First-principles data

1. MgBePb₂P₄ (I4̄): HSE06 hybrid DFT electron effective mass 0.21 electron masses
2. BaAgZn2 (R-3m): r2SCAN meta-GGA volume 25.7 Å³ per atom
3. Pt4AlGa3 (Im-3m): r2SCAN meta-GGA theoretical band gap 0.00 eV
4. Hf₂CrIn (P4/mmm): PET-OMat-S (machine-learned potential) bulk modulus 107 GPa
5. Pd₅Pb (R32): DFT (PBEsol) density of states within about 0.2 eV of the Fermi level 0.710 states/eV per atom, shear modulus (Hill average) 45.14 GPa, Young's modulus (Hill average) 124.6 GPa, elastic constant C11 245.8 GPa, elastic constant C12 154.9 GPa, elastic constant C13 124.6 GPa
6. CuIn3P2S2 (P-4m2): r²SCAN+SOC theoretical smallest direct gap 0.283 eV
7. SnSiO4 (I-4): DFT (PBEsol) volume 17.8 Å³ per atom
8. Sc₃Si₅ (P6̄2m): HSE06 hybrid DFT formation energy -0.64 eV per atom; vs lab value: Sc3Si5 (AlB2 type, P6/mmm): formation enthalpy = -569 kJ/mol, or -0.737 eV/atom (298 K)
9. Na₂LiAg₃C₆ (R32): PBEsol+D3 volume 18.7 Å³ per atom
10. NiAs-type SnCu, shear strain of +3% between the [0001] and [112̄0] directions: optB88-vdW density of states within about 0.2 eV of the Fermi level 0.357 states/eV per atom, mean Fermi velocity 11.32 10⁵ m/s, energy relative to the unstrained cell 1.627 meV/atom, shear stress 0.985 GPa
11. GaBAs₂ (R3m), +1% isotropic strain within the (101̄0) plane: HSE06 hybrid DFT theoretical band gap 0.93 eV
12. ordered Ba₀.₅Sr₀.₅HfO₃ (R3): r2SCAN meta-GGA theoretical band gap 5.11 eV
13. TaW2MoSi8 (Pmmm): r2SCAN meta-GGA electron-phonon coupling constant λ 0.243, electrons' mean free path at 300 K 10.95 nm
14. Ga₂Al₅P₇ (R3m): DFT (PBEsol) elastic constant C13 45.30 GPa, elastic constant C33 168.5 GPa, elastic constant C44 41.93 GPa, Poisson's ratio (Hill average) 0.267, Vickers hardness (empirical estimate) 7.188 GPa, longitudinal speed of sound in a polycrystal 7.237 km/s
15. In₄AlN₂Sb₃ (R3m): DFT (PBEsol) formation energy 0.18 eV per atom
16. RuCu₅ (Cmmm): DFT-LDA (remark: doubtful: it includes the strain energy of another functional's geometry) formation energy 0.22 eV per atom